Calculated properties

* Mg<sub>2</sub>AlTaO<sub>6</sub> (magnesium aluminum tantalum oxide) (Fm-3m): PBEsol lowest optical phonon at the zone centre (negative if imaginary) -310.9 cm⁻¹, mean electronic relative permittivity 4.463, long-wavelength refractive index (mean over directions) 2.113, birefringence (extraordinary less ordinary index) 0.000